Simulation summary

compound, system, theory, remark, result
TS of the SiF3 + H2 abstraction channel in the gas-phase reaction of H atoms with SiHF3, reaction path with 2S+1 = 2, ωB97X-D3(BJ), -, imaginary frequency magnitude 1337 cm⁻¹; overall charge on the first reactant's atoms by Hirshfeld (stockholder) partitioning 0.00 e; N_α − N_β on the first reactant fragment 0.47
an interstitial O2 molecule in amorphous In-Ga-Zn oxide (In:Ga:Zn = 2:3:1), "at a site beside a void where it rests at charge 0 as a triplet O2 molecule, with O bonded to no metal, and O bonded to no metal, Fermi level at the conduction band minimum, against O2 gas", r2SCAN, "a learned potential made the glass; not checked against measurements, and a related check on crystals missed; without dispersion; one site in one model", energy required to form the defect in charge state 0 0.70 eV; energy required to form the defect in charge state -1 0.13 eV
gas-phase reaction ClF3 → ClF2 + F, -, PBE0-D3(BJ), -, "Cl-F internuclear distance to the outgoing ligand in the undissociated reactant 1.694 Å; total WMBO to the leaving ligand 0.58; relaxed force constant (1/compliance constant) of the scissile bond 309 N/m; total Bader charge of the departing ligand in the reactant complex -0.49 e; bond snapping energy (electronic, unrelaxed fragments) 290 kJ mol⁻¹"
gas-phase reaction Zr(N(CH3)2)4 + cyclo[NHSiH2NHSiH2] → Zr(cyclo[NSiH2NHSiH2])(N(CH3)2)3 + HN(CH3)2, second reactant: a molecular model of a silazane ring of two Si; surface modeled: silicon nitride, ωB97M-V//ωB97X-D3(BJ), not checked against measurements; a structure keeps a stray imaginary mode, activation enthalpy at 298 K relative to the separated reactants on the singlet surface -8.7 kJ mol⁻¹